Q: What does G0W0@ωB97X-D3(BJ)//ωB97X-D3(BJ) give for gaseous TeF2 (name: tellurium difluoride) (remark: not checked against measurements)?
A: The binding energy of occupied level 2 (counted from the highest, with levels of like energy grouped) is 14.3 eV, the binding energy of occupied level 3 (counted from the highest, with levels of like energy grouped) is 14.9 eV, the binding energy of occupied level 4 (counted from the highest, with levels of like energy grouped) is 15.3 eV, the binding energy of occupied level 5 (counted from the highest, with levels of like energy grouped) is 16.0 eV, the binding energy of occupied level 6 (counted from the highest, with levels of like energy grouped) is 16.8 eV and the binding energy of occupied level 7 (counted from the highest, with levels of like energy grouped) is 21.4 eV.

Task: estimate the G0W0@ωB97X-D3(BJ)//ωB97X-D3(BJ) result for gaseous Ga(OH)3 (name: trihydroxogallium) (remark: not checked against measurements).
Answer: binding energy of occupied level 2 (counted from the highest, with levels of like energy grouped) 12.6 eV, binding energy of occupied level 3 (counted from the highest, with levels of like energy grouped) 12.8 eV, binding energy of occupied level 4 (counted from the highest, with levels of like energy grouped) 13.6 eV, binding energy of occupied level 5 (counted from the highest, with levels of like energy grouped) 16.7 eV, binding energy of occupied level 6 (counted from the highest, with levels of like energy grouped) 17.8 eV and binding energy of occupied level 7 (counted from the highest, with levels of like energy grouped) 27.1 eV

Q: What does G0W0@ωB97X-D3(BJ)//ωB97X-D3(BJ) give for gaseous ZnMe(OSiMe3) (name: methyl(trimethylsiloxo)zinc) (remark: not checked against measurements)?
A: The binding energy of occupied level 2 (counted from the highest, with levels of like energy grouped) is 11.0 eV, the binding energy of occupied level 3 (counted from the highest, with levels of like energy grouped) is 11.7 eV, the binding energy of occupied level 4 (counted from the highest, with levels of like energy grouped) is 12.7 eV, the binding energy of occupied level 5 (counted from the highest, with levels of like energy grouped) is 13.3 eV, the binding energy of occupied level 6 (counted from the highest, with levels of like energy grouped) is 13.7 eV and the binding energy of occupied level 7 (counted from the highest, with levels of like energy grouped) is 14.0 eV.

Task: estimate the G0W0@ωB97X-D3(BJ)//ωB97X-D3(BJ) result for gaseous InH3(OMe2) (name: (dimethyl ether)trihydridoindium) (remark: not checked against measurements).
Answer: binding energy of occupied level 2 (counted from the highest, with levels of like energy grouped) 11.5 eV, binding energy of occupied level 3 (counted from the highest, with levels of like energy grouped) 12.9 eV, binding energy of occupied level 4 (counted from the highest, with levels of like energy grouped) 14.1 eV, binding energy of occupied level 5 (counted from the highest, with levels of like energy grouped) 14.6 eV, binding energy of occupied level 6 (counted from the highest, with levels of like energy grouped) 15.2 eV and binding energy of occupied level 7 (counted from the highest, with levels of like energy grouped) 17.3 eV